crystal	space group	case	functional	remark	result
CsSbO2	C2/c	(001) slab, 4.7 Å slab	DFT-PBEsol	-	mean NN distance 2.167 Å; geometric slab thickness excluding atomic radii 2.967 Å; closest atom–atom distance 1.891 Å
RuNi intermetallic	C2/m	(100) slab, 12.5 Å slab	DFT (LDA)	-	mean NN distance 2.503 Å; geometric slab thickness excluding atomic radii 10.42 Å; closest atom–atom distance 2.499 Å
CrB-type yttrium monosilicide	-	(100) slab, 8.6 Å slab	DFT-PBE	-	mean NN distance 2.698 Å; geometric slab thickness excluding atomic radii 6.411 Å; closest atom–atom distance 2.406 Å
PtAl intermetallic	-	slab cut parallel to the (001) plane, thickness ~10 Å, Si replacing the outermost Al atoms	DFT-PBE	-	mean NN distance 2.535 Å; thickness d from the bottommost to the topmost atom 7.989 Å; nearest-neighbour distance from a substitution site to the rest of the slab 2.508 Å
Li3Mg2 intermetallic	C2/m	(100) slab, 7.2 Å slab	DFT-PBE	-	mean NN distance 2.865 Å; geometric slab thickness excluding atomic radii 5.337 Å; closest atom–atom distance 2.850 Å
h-magnesium oxide	-	(10-10) slab, 9.1 Å slab	DFT-PBEsol	-	mean NN distance 1.988 Å; geometric slab thickness excluding atomic radii 7.010 Å; closest atom–atom distance 1.966 Å
NbSiC2	P63mc	(10-10) surface, 5.5 Å film	DFT-PBEsol	-	mean NN distance 1.911 Å; geometric slab thickness excluding atomic radii 4.014 Å; closest atom–atom distance 1.833 Å
PbSn4Se5	I4/mmm	(100) surface, 8.5 Å film	DFT-PBEsol	-	mean NN distance 2.788 Å; geometric slab thickness excluding atomic radii 6.478 Å; closest atom–atom distance 2.773 Å
TiGa3 intermetallic	-	slab cut parallel to the (100) plane, thickness ~8 Å, Ge replacing the outermost Ga atoms	DFT-PBEsol	-	mean NN distance 2.654 Å; thickness d from the bottommost to the topmost atom 6.079 Å; nearest-neighbour distance from a substitution site to the rest of the slab 2.646 Å
InNbSi2	R3m	(11-20) surface, 5.2 Å film	DFT-PBEsol	-	mean NN distance 2.520 Å; geometric slab thickness excluding atomic radii 4.189 Å; closest atom–atom distance 2.375 Å
Mg2SnSiN4	I-4	(100) slab, 4.7 Å slab	DFT-PBE	-	mean NN distance 1.904 Å; geometric slab thickness excluding atomic radii 2.545 Å; closest atom–atom distance 1.751 Å
niobium pentoxide	Pmmn	(010) slab, 19.3 Å slab	DFT-PBEsol	-	mean NN distance 1.864 Å; geometric slab thickness excluding atomic radii 17.42 Å; closest atom–atom distance 1.791 Å
ditantalum silicide	I4/mcm	(101) slab, 9.8 Å slab	DFT-PBE	-	mean NN distance 2.588 Å; geometric slab thickness excluding atomic radii 8.266 Å; closest atom–atom distance 2.533 Å
FeSi-type RuGe	-	(001) slab, 7.3 Å slab	DFT-PBE	-	mean NN distance 2.485 Å; geometric slab thickness excluding atomic radii 5.791 Å; closest atom–atom distance 2.473 Å
nickel monoaluminide	-	slab cut parallel to the (001) plane, roughly 10 angstroms thick, using the ordered phase's crystallographic axes, outermost aluminum atoms replaced by germanium	DFT-PBE	-	mean NN distance 2.459 Å; thickness d from the bottommost to the topmost atom 8.552 Å; nearest-neighbour distance from a substitution site to the rest of the slab 2.475 Å
iron	Fm-3m	(111) slab, 7.9 Å slab	DFT-PBEsol	doubtful	mean NN distance 2.335 Å; geometric slab thickness excluding atomic radii 5.772 Å; closest atom–atom distance 2.335 Å
NbWTe4 (niobium tungsten telluride)	Cm	nanosheet, layer number N = 1	PBE+D3(BJ)	-	mean NN distance 2.738 Å; thickness d from the bottommost to the topmost atom 3.856 Å; a 3.537 Å; cell length b 6.132 Å
Ca3BN3	P4/mmm	(110) slab, 10.1 Å slab	DFT-PBE	-	mean NN distance 1.895 Å; geometric slab thickness excluding atomic radii 7.597 Å; closest atom–atom distance 1.355 Å
GeSiC	Imm2	(010) slab, 6.9 Å slab	DFT-PBEsol	-	mean NN distance 2.003 Å; geometric slab thickness excluding atomic radii 5.392 Å; closest atom–atom distance 1.859 Å
HfTa2C3 (hafnium tantalum carbide)	Immm	(001) slab, 14.4 Å slab	DFT-PBE	-	mean NN distance 2.222 Å; geometric slab thickness excluding atomic radii 12.90 Å; closest atom–atom distance 2.119 Å
TiGeSi	P2/c	(001) slab, 12.1 Å slab	DFT-PBE	-	mean NN distance 2.552 Å; geometric slab thickness excluding atomic radii 11.35 Å; closest atom–atom distance 2.472 Å
Mo3Se4	R-3m	sheet, 2 layers	PBE+D3(BJ)	-	mean NN distance 2.535 Å; thickness d from the bottommost to the topmost atom 25.92 Å; mean layer spacing 14.55 Å
hexagonal yttrium disilicide	-	(11-20) slab, 6.1 Å slab	DFT-PBEsol	-	mean NN distance 2.574 Å; geometric slab thickness excluding atomic radii 4.232 Å; closest atom–atom distance 2.369 Å
Y2PtPdBi2 intermetallic	R3m	(11-20) slab, 9.4 Å slab	DFT-PBEsol	-	mean NN distance 2.781 Å; geometric slab thickness excluding atomic radii 7.431 Å; closest atom–atom distance 2.680 Å